{"formula": "orthorhombic Zn₂Au₃Ag", "sg": "Cmmm, No. 65", "case": "(010) surface, outermost layer Au, subsurface Zn", "xc": "DFT-r2SCAN", "outward relaxation of surface Au atoms relative to the slab center [Å]": -0.05}
{"formula": "monoclinic Au₂PtRhBa₈", "sg": "P2/m, No. 10", "case": "(101̄) surface, outermost layer 2 Ba, subsurface 2 Ba and RhPtAu₂", "xc": "DFT-r2SCAN", "outward relaxation of surface Ba atoms relative to the slab center [Å]": -0.11}
{"formula": "orthorhombic CoNb₂Si₂", "sg": "Immm, No. 71", "case": "(001) surface, outermost layer Nb, subsurface CoSi₂", "xc": "DFT-r2SCAN", "outward relaxation of surface Nb atoms relative to the slab center [Å]": -0.23}
{"formula": "trigonal Ga₆Zr₁₀N", "sg": "P3̄1m, No. 162", "case": "(0001) surface, outermost layer half a plane of Zr, subsurface 3 Ga", "xc": "DFT-r2SCAN", "outward relaxation of surface Zr atoms relative to the slab center [Å]": -0.06}
{"formula": "wurtzite copper monoiodide", "case": "(213̄0) surface, outermost layer CuI, subsurface CuI", "xc": "r2SCAN+rVV10", "outward relaxation of surface Cu atoms relative to the slab center [Å]": -1.06, "outward relaxation of surface I atoms relative to the slab center [Å]": 0.38}
{"formula": "monoclinic SnSiS₃", "sg": "P2₁/c, No. 14", "case": "(010) surface, outermost layer S, subsurface Sn", "xc": "r2SCAN+rVV10", "outward relaxation of surface S atoms relative to the slab center [Å]": 0.00}
{"formula": "CuSiF6·4H2O", "sg": "P21/c", "case": "(010) surface, ending in H over H and O", "xc": "r2SCAN+rVV10", "outward relaxation of surface H atoms relative to the slab center [Å]": -0.77}
{"formula": "orthorhombic Nb₄Ti", "sg": "Fmmm, No. 69", "case": "(113) surface, outermost layer Nb, subsurface Nb and Ti", "xc": "DFT-r2SCAN", "outward relaxation of surface Nb atoms relative to the slab center [Å]": -0.27}